Within r²SCAN ΔSCF on r²SCAN+rVV10 geometries, a Sb atom (in C2H5OSb; bonded to O, and to O of the surface) of the adsorbed product of the step O-Sb(OEt)2* + H → O-Sb(OEt)* + EtOH (earlier: Sb(OEt)3 binds at O-H and loses OEt as EtOH) on SiO<sub>2</sub>(101) (α-cristobalite, single SiOH: 4.9 nm⁻²) (adsorption density 0.61 nm⁻²) (remark: not checked against measurements; the product may have lower forms; about the mean of a spin-split line) is found to have an initial-state part of the Sb 3d5/2 shift (relative to Sb bonded to 3 O in gaseous Sb(OEt)3) of 0.29 eV.